DFT results

According to PET-OMat-S (machine-learned potential), a (110) slab of ZnAu₂Hf in Fm3̄m, no. 225 (6.9-Å-thick slab) has a specific surface energy of 1.20 J m⁻². At the r²SCAN+SOC level, a (100) slab of Zn₄YCa in Immm, no. 71 (8.8-Å-thick slab) shows a specific surface energy of 1.21 J m⁻². At the DFT (PBEsol) level, a (110) slab of MoNb₅ in P4/mmm, no. 123 (9.2-Å-thick slab) shows a specific surface energy of 2.48 J m⁻². At the SevenNet-0 (machine-learned potential) level, a (010) slab of SnPd₅ in Cmmm, no. 65 (11.4-Å-thick slab) shows a specific surface energy of 1.48 J m⁻². According to WC, a (100) slab of Pd₂Pt₈Rh in C2/m, no. 12 (20.3-Å-thick slab) (remark: doubtful: it includes the strain energy of another functional's geometry) has a specific surface energy of 2.26 J m⁻². According to r2SCAN meta-GGA, a (112̄0) slab of hexagonal Ni₃N (4.5-Å-thick slab) has a specific surface energy of 2.03 J m⁻². According to r2SCAN meta-GGA, the (101) surface of Co8Sn in I4/mmm (9.7 Å film) has a specific surface energy of 2.08 J m⁻². According to PET-MAD-S 1.6 (machine-learned potential), a (001) slab of SnBaS₃ in Pnma, no. 62 (7.3-Å-thick slab) has a specific surface energy of 0.64 J m⁻². According to r2SCAN meta-GGA, a (100) slab of IrTiSr in P4/nmm, no. 129 (8.6-Å-thick slab) has a specific surface energy of 1.19 J m⁻². At the DFT-LDA level, the (010) surface of SrVO3 in P21/m (5.9 Å film) (remark: doubtful: it includes the strain energy of another functional's geometry) shows a specific surface energy of 0.91 J m⁻². At the PET-MAD-S 1.6 (machine-learned potential) level, a (110) slab of MoWTa₂ in P4/mmm, no. 123 (4.5-Å-thick slab) shows a specific surface energy of 2.98 J m⁻². At the DFT-LDA level, the (110) surface of V5Cr4 in I4/mmm (12.3 Å film) (remark: doubtful: it includes the strain energy of another functional's geometry) shows a specific surface energy of 3.31 J m⁻².